CaCd3 (111) surface (Pm-3m), 13.2 Å slab by PET-OMat-S (machine-learned potential) -> surface energy 0.42 J m⁻²
cubic lanthanum trihydride (110) surface, 5.8 Å slab by DFT (r2SCAN) -> surface energy 0.91 J m⁻²
CoCuAl3 (11-20) surface (P3m1), 6.1 Å slab by optB86b-vdW (remark: doubtful: it includes the strain energy of another functional's geometry) -> surface energy 1.80 J m⁻²
Sc2OSeTe (R3m), (11-20) surface, 3.7 Å film by DFT (PBE) (remark: doubtful: it includes the strain energy of another functional's geometry) -> surface energy 0.33 J m⁻²
titanium digermanide (010) surface (Immm), 8.8 Å slab by DFT (r2SCAN) (remark: doubtful: it includes the strain energy of another functional's geometry) -> surface energy 1.38 J m⁻²
Pb2Bi2Te5 (010) surface (Cm), 12.7 Å slab by DFT (PBEsol) -> surface energy 0.19 J m⁻²
WSiC2 (P63mc), (10-10) surface, 13.4 Å film by PET-MAD-S 1.6 (machine-learned potential) -> surface energy 1.97 J m⁻²
HfZrTiN3 (010) surface (Imm2), 8.9 Å slab by revPBE (remark: doubtful: it includes the strain energy of another functional's geometry) -> surface energy 1.26 J m⁻²
AuInAsCl (Pmn21), (100) surface, 4.1 Å film by DFT (PBE) -> surface energy 0.02 J m⁻²
PdPb2 (101) surface (I4/mcm), 11.1 Å slab by DFT (PBEsol) -> surface energy 0.64 J m⁻²
Sc5InN6 (010) surface (Cmmm), 13.7 Å slab by PET-MAD-S 1.6 (machine-learned potential) -> surface energy 1.41 J m⁻²
Mg4PBr5 (P-62m), (10-10) surface, 13.6 Å film by DFT (r2SCAN) -> surface energy 0.13 J m⁻²
InGaP2 (11-20) surface (R-3m), 3.8 Å slab by DFT (PBE) -> surface energy 0.37 J m⁻²
CdSb2 (Pna21), (100) surface, 22.7 Å film by DFT (PBE) -> surface energy 0.19 J m⁻²
IrPtGeSi (100) surface (Pmn2_1), 7.2 Å slab by MACE-MPA-0 (machine-learned potential) -> surface energy 1.47 J m⁻²
IrRhPd2 (010) surface (C2/m), 4.1 Å slab by DFT-LDA (remark: doubtful: it includes the strain energy of another functional's geometry) -> surface energy 2.95 J m⁻²
TiHfCN (11-20) surface (R3m), 6.3 Å slab by PET-MAD-S 1.6 (machine-learned potential) -> surface energy 3.39 J m⁻²
In2GaAl2As5 (R3m), (11-20) surface, 8.3 Å film by PBEsol+D3(BJ) (remark: doubtful: it includes the strain energy of another functional's geometry) -> surface energy 0.91 J m⁻²
MgO (Fm-3m), (001) surface, 8.3 Å film by SevenNet-l3i5+D3(BJ) (machine-learned potential) -> surface energy 1.34 J m⁻²; vs experiment: surface energy 1.2 J/m² (rock-salt, (001) face)
cubic double perovskite BYNO (110) surface, 6.0 Å slab by MACE-MPA-0 (machine-learned potential) -> surface energy 1.17 J m⁻²
MgCdZn2Te4 (Cm), (010) surface, 6.6 Å film by MACE-MPA-0 (machine-learned potential) -> surface energy 0.22 J m⁻²
MgCdZn3S5 (11-20) surface (R3m), 7.7 Å slab by PET-OMat-S (machine-learned potential) -> surface energy 0.37 J m⁻²
scheelite-type rubidium pertechnetate (001) surface, 9.8 Å slab by DFT (PBEsol) -> surface energy 0.13 J m⁻²
VWC (Pmn21), (100) surface, 5.9 Å film by PET-OMat-S (machine-learned potential) -> surface energy 3.32 J m⁻²